Within RPBE on r²SCAN geometries, Cu at the Ti position (Cu_Ti) in TiTaN₂ (titanium tantalum nitride) (I4₁/amd) (alloy with ordered site occupancies) (remark: not checked against measurements) is found to have a dissolution energy of Cu with elemental bulk Cu and Ti as reference states of 3.71 eV.

an extra Al atom in fluorosilicate glass (SiOF) with 7% F (charge +2, Fermi level at mid-gap, mean over cells' lowest sites) was studied in PBEsol on r²SCAN geometries (remark: not checked against measurements; the glass is a bond-switching model), where its dissolution energy relative to bulk Al equals 3.25 eV and its E_sol (ref. free Al atom) equals -0.56 eV.

Within RPBE on r²SCAN geometries, Co at the Al position (Co_Al) in titanium trialuminide (I4/mmm) (lowest-energy inequivalent site, rich limits bounded by the elemental phases or spontaneous vacancy formation, competing compounds not considered) (remark: not checked against measurements) is found to have a heat of solution of bulk cobalt at the Ti-rich limit of 0.27 eV and a heat of solution of bulk cobalt at the Al-rich limit of 0.79 eV.

Ir_i in amorphous Ir₄₅Ta₅₅ (largest-void insertion with ionic relaxation, mean of the per-site values) was studied in r2SCAN (remark: not checked against measurements; a learned potential made the glass), where its dissolution energy relative to bulk Ir equals -0.58 eV and its transition-state solution energy for the easiest hop, relative to bulk iridium equals 1.05 eV.

Within r²SCAN on r²SCAN+rVV10 geometries, one NO molecule in organosilicate glass (SiCOH) with CH2 as a quarter of its bridges (modelled as Si32C16O48H32) (at one cell's lowest site, centred 3.08 Å from the nearest atom of the undisturbed glass, closest contact N to O 2.88 Å) (remark: not checked against measurements; the glass is a bond-switching model; the search can miss sites where the gas takes an electron or reacts) is found to have a ΔE_sol (free gas → dissolved state, negative if exothermic) of -0.11 eV.

Al_i in amorphous Mo₂C (largest-void insertion with ionic relaxation, mean of the per-site values) was studied in PBEsol on r²SCAN geometries (remark: not checked against measurements; a learned potential made the glass), where its dissolution energy relative to bulk Al equals 0.84 eV.

Within optB86b-vdW on r²SCAN geometries, Ni at the Ta position (Ni_Ta) in tantalum nitride (P6̄m2) (chemical potentials bounded by the elemental phases or spontaneous vacancy formation, competing compounds not considered) (remark: not checked against measurements) is found to have a heat of solution of bulk nickel at the Ta-rich limit of 3.42 eV and a heat of solution of bulk nickel at the N-rich limit of 0.75 eV.

One N2 molecule in amorphous SiOCN with 11% H (modelled as Si40O40N18C10H14) (at one cell's lowest site, centred 2.97 Å from the nearest atom of the undisturbed glass, closest contact N to H 2.47 Å) was studied in r²SCAN+rVV10 (remark: not checked against measurements; the glass is a bond-switching model; for the intact gas, which may also react with the glass), where its ΔE_sol (free gas → dissolved state, negative if exothermic) equals -0.30 eV and its solution-energy zero-point correction ΔE_ZPE equals 0.02 eV.

Within RPBE on r²SCAN geometries, Si at a substitutional site (Si_Ta) in tantalum (P4₂/mnm) (lowest-energy inequivalent site) (remark: not checked against measurements) is found to have a dissolution energy of Si, referenced to bulk Si of -1.18 eV.

Al at the Ti position (Al_Ti) in C1 N1 Ti2 (I4₁/amd) (alloy with ordered site occupancies) was studied in RPBE on r²SCAN geometries (remark: not checked against measurements), where its dissolution energy of Al with elemental bulk Al and Ti as reference states equals 2.16 eV.

Within r²SCAN on rescaled RPBE geometries, F in an interstitial position (Fᵢ) in nickel (Fm3̄m) (FM order, most stable configuration, 4 Ni around F, F from HF decomposition with H₂ evolution) (remark: not checked against measurements; this functional tends to overestimate metals' moments) is found to have an energy of solution ΔE_sol (ZPE not included) of 3.93 eV and a dissolution energy with RPBE zero-point correction of 3.89 eV.

Within PBEsol on r²SCAN geometries, Li on Si's site in CoSi2 (Fm-3m) (rich limits set by the pure elements or spontaneous vacancies, ignoring other compounds) (remark: not checked against measurements) is found to have a heat of solution of bulk lithium at the Co-rich limit of 0.83 eV and a heat of solution of bulk lithium at the Si-rich limit of 1.70 eV.

Within RPBE on rescaled r²SCAN geometries, interstitial I in TiN (Fm-3m) (most stable site, I takes a site of N and pushes that atom out, I next to 6 Ti and 13 N, host N displaced off the lattice sites, I taken from HI with release of H2) (remark: not checked against measurements; the small cell strains the interstitial, raising its energy) is found to have an energy of solution ΔE_sol (ZPE not included) of 14.15 eV and a solution energy including r2SCAN zero-point energy of 14.19 eV.

Ni at the Ti position (Ni_Ti) in titanium diboride (P6/mmm) was studied in PBEsol on r²SCAN geometries (remark: not checked against measurements; may not be converged with the cell's size), where its dissolution energy of Ni with elemental bulk Ni and Ti as reference states equals 4.69 eV.

Within PBEsol on r²SCAN geometries, Sn at the Ni position (Sn_Ni) in nickel monosilicide (Pnma) (chemical potentials bounded by the elemental phases or spontaneous vacancy formation, competing compounds not considered) (remark: not checked against measurements) is found to have a heat of solution of bulk tin at the Ni-rich limit of 4.37 eV and a heat of solution of bulk tin at the Si-rich limit of 3.19 eV.

Within HSE06 on r²SCAN geometries, La_i in amorphous LaAlO₃ (charge +2, Fermi level at the gap centre, ⟨lowest-energy site⟩ averaged over the simulation cells) (remark: not checked against measurements; a learned potential made the glass; charge or spin leaves the guest in some cells) is found to have an E_sol (ref. free La atom) of -6.88 eV.